pristine (10-10) surface of wurtzite ZnO, ordered monolayer of the carboxylic acid C13H23F3O2 (R-COOH → RCOO* + H*, R = 12,12,12-trifluorododecyl, H* on a surface anion), 2.98 molecules per nm², 1 per cell / rev-vdW-DF2 (remark: this kind of calculation missed its lab check) / film thickness from the topmost atom of the uncoated substrate to the topmost atom of the monolayer, ignoring hydrogen: 12.1 Å
bare (110) surface of RuAl, ordered monolayer of the alcohol C18H38O (R-OH → RO* + ½ H2, R = octadecyl), 5.32 molecules per nm², 2 per cell / rev-vdW-DF2 (remark: this kind of calculation missed its lab check; r2SCAN+rVV10's magnetism here may be an artefact) / film thickness from the topmost atom of the uncoated substrate to the topmost atom of the monolayer, ignoring hydrogen: 21.7 Å
TiO2(101) (anatase, clean surface), ordered monolayer of the carboxylic acid C12H24O3 (R-COOH → RCOO* + H*, R = 11-hydroxyundecyl, H* on a surface anion), 3.45 molecules per nm², 2 per cell / rev-vdW-DF2 (remark: this kind of calculation missed its lab check) / film thickness from the topmost atom of the uncoated substrate to the topmost atom of the monolayer, ignoring hydrogen: 11.2 Å
adsorbate-free Al(111) surface, ordered monolayer of the phosphonic acid C11H25O4P (R-PO(OH)2 → RPO3H* + ½ H2, R = 11-hydroxyundecyl), 4.15 molecules per nm², 2 per cell / rev-vdW-DF2 (remark: this kind of calculation missed its lab check) / film thickness from the topmost atom of the uncoated substrate to the topmost atom of the monolayer, ignoring hydrogen: 14.5 Å
clean tetragonal W2N(001) with the β-Mo2N structure, ordered monolayer of the thiol C18H38S (R-SH → RS* + ½ H2, R = octadecyl), 3.64 molecules per nm², 2 per cell / rev-vdW-DF2 (remark: this kind of calculation missed its lab check) / film thickness from the topmost atom of the uncoated substrate to the topmost atom of the monolayer, ignoring hydrogen: 16.3 Å
H-terminated Si(110) (one H per surface Si atom), ordered monolayer of the alkene C12H7F17 (Si-H* + R-CH=CH2 → Si-CH2CH2R*, R = 1H,1H,2H,2H-perfluorodecyl), 2.39 molecules per nm², 1 per cell / rev-vdW-DF2 (remark: this kind of calculation missed its lab check) / film thickness from the topmost atom of the uncoated substrate to the topmost atom of the monolayer, ignoring hydrogen: 11.4 Å
H-terminated Ge(111) (one H per surface Ge atom), ordered monolayer of the alkyne C6H10 (Ge-H* + R-C≡CH → Ge-CH=CHR*, R = butyl), 4.81 molecules per nm², 2 per cell / rev-vdW-DF2 (remark: this kind of calculation missed its lab check) / film thickness from the topmost atom of the uncoated substrate to the topmost atom of the monolayer, ignoring hydrogen: 7.0 Å
bare (100) surface of MgO, ordered monolayer of the alcohol C12H26O (R-OH → RO* + H*, R = dodecyl, H* on a surface anion), 4.55 molecules per nm², 2 per cell / rev-vdW-DF2 (remark: this kind of calculation missed its lab check; protons moved, so the layer isn't quite the equation's product) / film thickness from the topmost atom of the uncoated substrate to the topmost atom of the monolayer, ignoring hydrogen: 14.1 Å
bare (100) surface of ZrN, ordered monolayer of the amine C6H7N (R-NH2 → RNH2*, R = phenyl), 3.82 molecules per nm², 2 per cell / rev-vdW-DF2 (remark: this kind of calculation missed its lab check) / film thickness from the topmost atom of the uncoated substrate to the topmost atom of the monolayer, ignoring hydrogen: 5.1 Å
adsorbate-free Rh(111) surface, ordered monolayer of the carboxylic acid C12H25NO2 (R-COOH → RCOO* + ½ H2, R = 11-aminoundecyl), 4.6 molecules per nm², 2 per cell / rev-vdW-DF2 (remark: this kind of calculation missed its lab check) / film thickness from the topmost atom of the uncoated substrate to the topmost atom of the monolayer, ignoring hydrogen: 14.9 Å
adsorbate-free Cu(100) surface, ordered monolayer of the alcohol C18H38O (R-OH → RO* + ½ H2, R = octadecyl), 3.94 molecules per nm², 1 per cell / rev-vdW-DF2 (remark: this kind of calculation missed its lab check) / film thickness from the topmost atom of the uncoated substrate to the topmost atom of the monolayer, ignoring hydrogen: 17.1 Å
adsorbate-free Re(0001) surface, ordered monolayer of the amine C6H7N (R-NH2 → RNH2*, R = phenyl), 5.08 molecules per nm², 2 per cell / rev-vdW-DF2 (remark: this kind of calculation missed its lab check; not every molecule is bonded to the surface) / film thickness from the topmost atom of the uncoated substrate to the topmost atom of the monolayer, ignoring hydrogen: 6.3 Å
diamond(111) surface whose top C atoms each carry one H, ordered monolayer of the alkene C20H40 (C-H* + R-CH=CH2 → C-CH2CH2R*, R = octadecyl), 3.65 molecules per nm², 1 per cell / rev-vdW-DF2 (remark: this kind of calculation missed its lab check) / film thickness from the topmost atom of the uncoated substrate to the topmost atom of the monolayer, ignoring hydrogen: 18.1 Å
β-Si3N4(0001) surface bearing 6.0 OH and 6.0 NH per square nanometer, ordered monolayer of the silanetriol C6H7F9O3Si (O-H* + R-Si(OH)3 → O-Si(OH)2R* + H2O, R = 1H,1H,2H,2H-perfluorohexyl), 2 molecules per nm², 1 per cell / rev-vdW-DF2 (remark: this kind of calculation missed its lab check; the silanes aren't cross-linked) / film thickness from the topmost atom of the uncoated substrate to the topmost atom of the monolayer, ignoring hydrogen: 6.6 Å
bare (10-10) surface of GaN, ordered monolayer of the carboxylic acid C7H5F9O2 (R-COOH → RCOO* + H*, R = 1H,1H,2H,2H-perfluorohexyl, H* on a surface anion), 2.03 molecules per nm², 1 per cell / rev-vdW-DF2 (remark: this kind of calculation missed its lab check) / film thickness from the topmost atom of the uncoated substrate to the topmost atom of the monolayer, ignoring hydrogen: 5.7 Å
bare tetragonal SrTiO3(001), TiO2-ended, ordered monolayer of the phosphonic acid C18H39O3P (R-PO(OH)2 → RPO3H* + H*, R = octadecyl, H* on a surface anion), 3.3 molecules per nm², 1 per cell / rev-vdW-DF2 (remark: this kind of calculation missed its lab check) / film thickness from the topmost atom of the uncoated substrate to the topmost atom of the monolayer, ignoring hydrogen: 16.2 Å